HSE12s predicts that a 2D slab of Cl4MoOTl (C2) (1L) has an ionization potential of 7.53 eV.
HSE06 predicts that In substituting for Ge (site 6 of 9) in Ge9Si7 (P3m1) (1 in 27) (remark: doubtful: it includes the strain energy of another functional's geometry) has a substitution energy of 1.13 eV.